Computed values

Calculations on an O vacancy near the interface of SiO2 on Si0.5Ge0.5(001) at the in-plane lattice constant of Si (at a depth of 5.6 Å in amorphous SiO2 from interface 2, 2-fold coordinated by Si) with HISS (remark: one site in one model; shallow levels aren't counted) yield a thermodynamically stable charge state for all Fermi levels in the Si0.5Ge0.5 gap of 0.00 e.